Calculated properties

Q: What does r2SCAN+rVV10 give for K4HgP2 [R-3m]?
A: The density is 2.85 g/cm³, the energy above competing phases is -52 meV/atom and the cohesive energy is 2.13 eV/atom.

Task: estimate the r2SCAN+rVV10 result for SiS2 [P4_2/nmc].
Answer: density 2.45 g/cm³ and cohesive energy 4.35 eV/atom
Measurements on SiS2 (Ibam) find a density of 2020 kg/m³ (298 K) and a cohesive energy of 4.21 eV per atom (heats of formation).

Task: estimate the r2SCAN result for Mn4NbN4 [P-42m].
Answer: density 5.35 g/cm³, cohesive energy 4.79 eV/atom and states at Fermi level 0.243 per eV per atom

Task: estimate the r2SCAN+U result for LaMnHfO5 [P21].
Answer: density 7.10 g/cm³ and energy above competing phases 61 meV/atom

Q: What does r2SCAN give for Na4Mn2Sc3RhO10 [Cm]?
A: The density is 4.37 g/cm³, the energy above competing phases is 88 meV/atom, the cohesive energy is 5.35 eV/atom and the states at Fermi level is 0.11 per eV per atom.

Task: estimate the r2SCAN+rVV10 result for GaC [P-1].
Answer: density 4.78 g/cm³, energy above competing phases 39 meV/atom, cohesive energy 5.33 eV/atom and states at Fermi level 0.15 per eV per atom

Q: What does r2SCAN give for GaNbWO6 [P4_2nm]?
A: The density is 7.50 g/cm³, the energy above competing phases is 36 meV/atom and the cohesive energy is 6.18 eV/atom.

Task: estimate the r2SCAN+U result for Hf2TiO5 [P21/c].
Answer: density 8.35 g/cm³ and energy above competing phases 66 meV/atom

Q: What does r2SCAN+rVV10 give for CuSnP [P3m1]?
A: The density is 6.35 g/cm³, the energy above competing phases is 55 meV/atom, the cohesive energy is 3.76 eV/atom and the states at Fermi level is 0.35 per eV per atom.

Task: estimate the r2SCAN result for AgGaSiO5 [Pc].
Answer: density 4.02 g/cm³, energy above competing phases 85 meV/atom and cohesive energy 4.84 eV/atom

Task: estimate the r2SCAN result for SiP2O7 [P-1].
Answer: density 3.30 g/cm³, energy above competing phases 53 meV/atom and cohesive energy 5.59 eV/atom
As measured, SiP2O7 (AIII, monoclinic, P21/c) has a density of 3.046 g/cm³ (single crystal, X-ray density, X-ray diffraction).

Q: What does r2SCAN+U+rVV10 give for CuGa(CO3)2 [C2]?
A: The density is 3.45 g/cm³.

Q: What does r2SCAN give for TlPd2TiO5 [P3m1]?
A: The density is 7.77 g/cm³, the energy above competing phases is 122 meV/atom and the cohesive energy is 4.72 eV/atom.

Q: What does r2SCAN give for Zn2In2NbN5 [P2_1]?
A: The density is 6.34 g/cm³, the energy above competing phases is 15 meV/atom and the cohesive energy is 4.21 eV/atom.

Task: estimate the r2SCAN result for Y3N [P3m1].
Answer: density 4.92 g/cm³, energy above competing phases 20 meV/atom, cohesive energy 5.25 eV/atom and states at Fermi level 0.47 per eV per atom

Q: What does r2SCAN give for Y3FeAl3Si2 [P-62m]?
A: The density is 4.44 g/cm³, the energy above competing phases is 6 meV/atom, the cohesive energy is 4.78 eV/atom and the states at Fermi level is 0.17 per eV per atom.

Q: What does r2SCAN give for ordered Ba0.5Sr0.5HfN2 [P4mm]?
A: The density is 7.66 g/cm³, the energy above competing phases is 10 meV/atom and the cohesive energy is 6.05 eV/atom.

Q: What does r2SCAN give for FeHgSn2 [P-6m2]?
A: The density is 9.16 g/cm³, the energy above competing phases is 119 meV/atom, the cohesive energy is 2.79 eV/atom and the states at Fermi level is 0.35 per eV per atom.

Q: What does r2SCAN+rVV10 give for In2SnS5 [P-1]?
A: The density is 4.56 g/cm³ and the cohesive energy is 3.68 eV/atom.

Q: What does r2SCAN+rVV10 give for Hg2Te [P21]?
A: The density is 9.36 g/cm³, the energy above competing phases is 15 meV/atom, the cohesive energy is 1.42 eV/atom and the states at Fermi level is 0.10 per eV per atom.

Q: What does r2SCAN+rVV10 give for Au2O3Se3S [P1]?
A: The density is 6.71 g/cm³, the energy above competing phases is -13 meV/atom and the cohesive energy is 3.61 eV/atom.

Q: What does r2SCAN+rVV10 give for MgVN2 [P2_1/c]?
A: The density is 3.49 g/cm³, the cohesive energy is 5.21 eV/atom and the states at Fermi level is 0.031 per eV per atom.

Q: What does r2SCAN+rVV10 give for GeBi [P-3m1]?
A: The density is 7.59 g/cm³, the cohesive energy is 3.14 eV/atom and the states at Fermi level is 0.093 per eV per atom.

Task: estimate the PBEsol result for La2Be2GeSi [P63mc].
Answer: density 5.50 g/cm³, energy above competing phases 11 meV/atom and states at Fermi level 0.84 per eV per atom

Q: What does r2SCAN+rVV10 give for CoGa2Se3 [P-1]?
A: The density is 5.24 g/cm³, the energy above competing phases is 85 meV/atom, the cohesive energy is 3.69 eV/atom and the states at Fermi level is 0.08 per eV per atom.

Q: What does r2SCAN give for NiZnP2 [Cmcm]?
A: The density is 4.64 g/cm³, the energy above competing phases is 129 meV/atom, the cohesive energy is 3.49 eV/atom and the states at Fermi level is 0.49 per eV per atom.

Q: What does r2SCAN give for Co2Hf2NbN5 [C2/m]?
A: The density is 9.70 g/cm³, the energy above competing phases is 98 meV/atom and the cohesive energy is 6.32 eV/atom.

Task: estimate the r2SCAN result for YCo3Ti2N4 [P2_1/m].
Answer: density 6.58 g/cm³, energy above competing phases 75 meV/atom, cohesive energy 5.81 eV/atom and states at Fermi level 0.34 per eV per atom

Q: What does r2SCAN give for TiMoPt2 [Pmma]?
A: The density is 14.56 g/cm³, the energy above competing phases is 62 meV/atom, the cohesive energy is 6.10 eV/atom and the states at Fermi level is 0.49 per eV per atom.

Q: What does r2SCAN give for ZrTa2Ge3 [P2_1/c]?
A: The density is 10.56 g/cm³, the energy above competing phases is 66 meV/atom, the cohesive energy is 6.04 eV/atom and the states at Fermi level is 0.32 per eV per atom.

Q: What does r2SCAN+U+rVV10 give for YBiCoO4(O2) [P-1]?
A: The density is 6.96 g/cm³ and the energy above competing phases is 108 meV/atom.

Task: estimate the r2SCAN+rVV10 result for InGaSe3 [R3m].
Answer: density 5.50 g/cm³ and cohesive energy 3.43 eV/atom